Calculated properties

Task: estimate the transition-state theory on r2SCAN+rVV10 result for the etch step (*Si)2(*SiH)SiH + H2O(g) + H2O(g) → (*Si)2(*SiH)Si(OH) + H2(g) + H2O(g) (H2O replacing H, with a second H2O as the proton's relay) on Si(100)-(2×1):H with one H on each dimer atom (1.18 nm² surface cell) (remark: this method missed its lab check on barriers).
Answer: log10 of the rate constant of crossing the barrier in s⁻¹ (from the adsorbed state, 25 °C) -7.7, log10 of the rate constant of crossing the barrier in s⁻¹ (from the adsorbed state, 250 °C) -0.1 and log10 of the rate constant of crossing the barrier in s⁻¹ (from the adsorbed state, 600 °C) 3.8

Task: estimate the transition-state theory on HSE06-D3(BJ)//r2SCAN+rVV10 result for the etch step (*O)2SiF2 + HF(g) + H2O(g) → (*O)SiF3 + *OH + H2O(g) (HF breaking the Si-O back bond, with H2O as the proton's relay) on amorphous SiO2 with an OH coverage of 4.1 nm⁻² (reactant-state bonds at one Si centre: r(Si–F) = 1.58/1.58 Å, r(Si–O) = 1.59/1.61 Å, cell area = 1.45 nm²) (remark: r2SCAN+rVV10 missed its lab check on barriers; one patch of a glass that a learned potential made; one site of one small amorphous model; the products lie above the transition state; the reference surface relaxed to a lower form; the surface is metastable, as it has a lower form).
Answer: log10 of the rate constant of crossing the barrier in s⁻¹ (from the adsorbed state, 25 °C) -1.3, log10 of the rate constant of crossing the barrier in s⁻¹ (from the adsorbed state, 250 °C) 4.1 and log10 of the rate constant of crossing the barrier in s⁻¹ (from the adsorbed state, 600 °C) 6.8